Crystal	Space group	Method	Result
CaFe2O4-type BaLa2O4	-	r2SCAN	average QTAIM atomic volume of Ba 24.0 Å^3; average QTAIM atomic volume of La 18.9 Å^3; average QTAIM atomic volume of O 15.9 Å^3
Ba2CdSi2O7	P-421m, No. 113	r2SCAN	average QTAIM atomic volume of Ba 25.0 Å^3; average QTAIM atomic volume of Cd 17.8 Å^3; average QTAIM atomic volume of Si 2.9 Å^3; average QTAIM atomic volume of O 17.1 Å^3
Fr4Tl5As	I4	r2SCAN	average QTAIM atomic volume of Fr 53.0 Å^3; average QTAIM atomic volume of Tl 48.3 Å^3; average QTAIM atomic volume of As 37.9 Å^3
CaGaAl	P4/nmm	r2SCAN	average QTAIM atomic volume of Ca 15.6 Å^3; average QTAIM atomic volume of Ga 35.1 Å^3; average QTAIM atomic volume of Al 15.6 Å^3
CsPuGeSe3	P21/m, No. 11	r²SCAN+rVV10	average QTAIM atomic volume of Cs 37.8 Å^3; average QTAIM atomic volume of Pu 21.5 Å^3; average QTAIM atomic volume of Ge 20.0 Å^3; average QTAIM atomic volume of Se 37.4 Å^3
Sr2MgF6	P21/c, No. 14	r2SCAN	average QTAIM atomic volume of Sr 16.6 Å^3; average QTAIM atomic volume of Mg 4.3 Å^3; average QTAIM atomic volume of F 15.8 Å^3
marcasite FeS2	Pnnm	r2SCAN	average QTAIM atomic volume of Fe 9.1 Å^3; average QTAIM atomic volume of S 15.7 Å^3
Tl3CdPu2S6	C2/m, No. 12	r²SCAN+rVV10	average QTAIM atomic volume of Tl 29.3 Å^3; average QTAIM atomic volume of Cd 17.4 Å^3; average QTAIM atomic volume of Pu 19.4 Å^3; average QTAIM atomic volume of S 27.4 Å^3
Na2NiMn2O6	C2/m	r²SCAN+U	average QTAIM atomic volume of Na 8.0 Å^3; average QTAIM atomic volume of Ni 8.7 Å^3; average QTAIM atomic volume of Mn 6.7 Å^3; average QTAIM atomic volume of O 13.3 Å^3
La2Ga2Si	C2/m, No. 12	r2SCAN	average QTAIM atomic volume of La 24.8 Å^3; average QTAIM atomic volume of Ga 25.2 Å^3; average QTAIM atomic volume of Si 24.5 Å^3
C12H12CuN2O2S	P-1, No. 2	r²SCAN+rVV10	average QTAIM atomic volume of N 15.6 Å^3; average QTAIM atomic volume of H 6.6 Å^3; average QTAIM atomic volume of Cu 11.8 Å^3; average QTAIM atomic volume of C 9.8 Å^3; average QTAIM atomic volume of O 13.5 Å^3; average QTAIM atomic volume of S 33.3 Å^3
Ba2Ir4GaGe4	Cmcm, No. 63	r2SCAN	average QTAIM atomic volume of Ba 25.1 Å^3; average QTAIM atomic volume of Ir 22.7 Å^3; average QTAIM atomic volume of Ga 16.7 Å^3; average QTAIM atomic volume of Ge 17.0 Å^3
La6Se5	C2/m	r²SCAN+rVV10	average QTAIM atomic volume of La 28.1 Å^3; average QTAIM atomic volume of Se 32.7 Å^3
CaLaPt10	Pmmm, No. 47	r2SCAN	average QTAIM atomic volume of Ca 13.3 Å^3; average QTAIM atomic volume of La 19.8 Å^3; average QTAIM atomic volume of Pt 18.8 Å^3
Ti4ZnGaC2	P-6m2, No. 187	r2SCAN	average QTAIM atomic volume of Ti 9.9 Å^3; average QTAIM atomic volume of Zn 21.7 Å^3; average QTAIM atomic volume of Ga 21.9 Å^3; average QTAIM atomic volume of C 13.0 Å^3
Sr4Ta3O10	I4/mmm, No. 139	r2SCAN	average QTAIM atomic volume of Sr 16.8 Å^3; average QTAIM atomic volume of Ta 9.8 Å^3; average QTAIM atomic volume of O 13.6 Å^3